{"compound": "amorphous SiO2 on amorphous InGaZnO4", "system": "Si atom (bonded to 1 H at 1.47 Å and 3 O at 1.61 to 1.66 Å; bonded to the added H; 1.6 Å into the amorphous SiO2 from the interface) at an O vacancy with added 2 H (charge +2; 1.0 Å into the amorphous SiO2 from the interface) in a stack", "method": "PBEsol ΔSCF on HSE06 geometries", "remark": "atoms' shifts narrowly missed their lab check; one small model of the interface; includes a wider rearrangement of the stack; the frozen core made Si's shifts 12% too large in test molecules", "Si 2p chemical shift from the average binding energy in the bulk-like region of the amorphous SiO2 in the absence of the defect [eV]": -0.42, "initial-state term of the Si 2p XPS chemical shift, measured from the mean peak position within the amorphous SiO2 layer of the model without the defect [eV]": -0.03, "final-state shift ΔEFS(Si 2p) vs. the mean line inside a-SiO2 without the defect [eV]": -0.39}
{"compound": "pair of neutral B and Hg atoms in vacuum", "system": "lowest-energy electronic solution found, head-on encounter, energy as ECM", "method": "scalar-relativistic r2SCAN", "remark": "not checked against measurements", "minimum interatomic separation R_min in a collision at 1 eV [Å]": 1.732, "minimum interatomic separation R_min in a collision at 3 eV [Å]": 1.581, "minimum interatomic separation R_min in a collision at 10 eV [Å]": 1.353, "minimum interatomic separation R_min in a collision at 30 eV [Å]": 1.114, "minimum interatomic separation R_min in a collision at 100 eV [Å]": 0.856, "minimum interatomic separation R_min in a collision at 300 eV [Å]": 0.643}
{"compound": "HfSb2", "space_group": "P4/nmm, No. 129", "system": "r²SCAN geometry", "method": "LAK", "vF (Fermi-surface average) [×10⁵ m/s]": 7.21}
{"compound": "thermal Ni2Si ALD with the precursor NiCl2 followed by the co-reactant SiH3N(CH3)2 on nickel-terminated δ-phase Ni2Si(100) (lattice constants b < a < c)", "system": "doses: 10 Pa for 2 s then 100 Pa for 10 s, with 5 s purges", "method": "a mean-field microkinetic model on RPBE//rev-vdW-DF2 (worse than guessing on published processes)", "remark": "this model missed its lab check; growth from the precursor alone may be false; some by-products' volatility is assumed; saturation is unsure, as dense layers rebuild the surface; self-limited growth, off the film's composition; the amount may depend on the film's assumed reach; growth that counts as self-limited may still rise with the dose", "net number of Ni atoms deposited per unit area per cycle at 400 °C [atoms/nm²]": 29, "net number of Si atoms deposited per unit area per cycle at 400 °C [atoms/nm²]": 34}
{"compound": "N vacancy with added 2 H near the interface of Si3N4 on Si(001)", "system": "Si side of interface 1, d = 0.1 Å", "method": "HSE06 hybrid DFT", "remark": "one site in one model; not checked against measurements", "Eb relative to 2 free H atoms (positive if bound), at fixed charge q = +1 [eV]": 6.24, "Eb relative to 2 free H atoms (positive if bound), at fixed charge q = 0 [eV]": 6.10, "Eb relative to 2 free H atoms (positive if bound), at fixed charge q = -1 [eV]": 5.68, "binding energy (positive if bound) relative to 2 free H atoms (Fermi level at the VBM of Si) [eV]": 6.24, "binding energy (positive if bound) relative to 2 free H atoms (Fermi level at mid-gap of Si) [eV]": 6.10, "binding energy (positive if bound) relative to 2 free H atoms (Fermi level at the CBM of Si) [eV]": 5.78}
{"compound": "reaction of adsorbed Ti(CH3)Cl3 with adsorbed AlH3 to give adsorbed Ti(CH3)Cl2 and adsorbed AlH3Cl on Al-terminated γ-TiAl(110)", "method": "harmonic transition-state theory on rev-vdW-DF2", "remark": "this method missed its lab check on barriers; a bond is so stretched that an adsorbate may be little more than its pieces", "log10 of the backward rate constant in site⁻¹ s⁻¹ at 300 °C and unit coverages": 1.6}
{"compound": "V_O defect in the interface region of Al2O3 on Al0.25Ga0.75N(0001)", "system": "2.7 Å deep in a-Al2O3 on Ga-face Al0.25Ga0.75N (0001), interface 1, 4 Al neighbours, Fermi level at the Al0.25Ga0.75N valence-band maximum, chemical potential from the O2 molecule", "method": "HSE06 hybrid DFT", "remark": "one site in one model; includes a wider rearrangement of the stack; not checked against measurements", "formation energy, charge state 0 [eV]": 5.57}
{"compound": "La–Ce co-doped polar o-phase HfO2 (Pca2_1) with La on 12.5% and Ce on 6.25% of cation sites, compensated by vacancies on 3.12% of O sites", "system": "zero external stress, random alloy modelled by one Hf26La4Ce2O62 SQS", "method": "r2SCAN+rVV10", "remark": "the polar phase is strongly distorted", "effective coordination number of lanthanum": 7.1, "d_mean(La), bond length [Å]": 2.421, "effective coordination number of hafnium": 6.5, "d_mean(Hf), bond length [Å]": 2.130, "effective coordination number of cerium": 7.4, "d_mean(Ce), bond length [Å]": 2.321}
{"compound": "W2C", "space_group": "P-31m, No. 162", "system": "Si solute, rich limits from the elemental reference phases or the onset of spontaneous vacancy formation, neglecting secondary compound phases", "method": "r2SCAN meta-GGA", "remark": "this method missed its lab check", "Q (V_W mechanism, equilibrium, W-rich, from the most stable site) [eV]": 3.17, "equilibrium activation energy for diffusion by the W vacancy mechanism, relative to its most stable site (C-rich limit) [eV]": 3.13}
{"compound": "the aqueous equilibrium [Hg(NH3)(H2O)5]²⁺ ⇌ [Hg(NH3)(OH)(H2O)2]⁺ + 2 H2O + H⁺", "method": "r2SCAN-D4/SMD//B3LYP-D4 with 12 explicit outer waters", "remark": "the same calculation in ωB97M-V/SMD missed its lab check; the method's mean absolute error on like measurements is 2.6 log units", "negative base-10 logarithm of the acid dissociation constant at 25 °C": 0.6}
{"compound": "wurtzite Al0.67Sc0.33N(0001) film sandwiched between Si-terminated NiSi2(111) electrodes under short-circuit conditions", "system": "8 cation planes thick, ordered alloy with zigzag chains of the rarer cation, fluorite-type NiSi2 strained to fit the film, abrupt single-domain model, polarized from bottom to top, with one N moved from the film's outermost layer into the electrode at the top interface, one per 83 Å², neutral cell, planes counted from the interface that the polarization points away from", "method": "r2SCAN+rVV10", "remark": "not checked against measurements", "N(EF) in cation plane 7 [per eV per cation]": 0.0076, "N(EF) in cation plane 8 [per eV per cation]": 0.043}
{"compound": "(010) YF3 surface", "system": "reaction Y(hfac)2* + F* → Y vacancy + YF(hfac)2(g) at a top Y atom (originally bonded to 8 F), 1.66 nm^2 surface supercell", "method": "r2SCAN+rVV10", "remark": "not checked against measurements; a state may be metastable", "energy change on desorption of the etch product [eV]": 5.69}